Ni2Ta4S11O in Cm by DFT (PBEsol) (remark: doubtful: the cell and its end members may not have kept one structure) → ΔH_mix relative to NiTa2O6 (P42/mnm) and NiTa2S6 (P42/mnm) 25.75 meV/atom